Simulation summary

* Fe3Ni4 (R3): EAM (force field) (remark: without LO-TO splitting) highest-frequency Γ mode without LO–TO splitting 282 cm^-1
* trigonal WMoAs2Br2 (P3m1): PET-MAD-S 1.6+D3(BJ) (machine-learned potential) (remark: without LO-TO splitting) highest-frequency Γ mode without LO–TO splitting 320 cm^-1